Computed values

When ordered PdGe0.5Si0.5 (Pmn21) is calculated with SevenNet-l3i5 (machine-learned potential), the minimum optical phonon frequency ω_min at the Γ point (imaginary modes negative) is 62.12 cm^-1.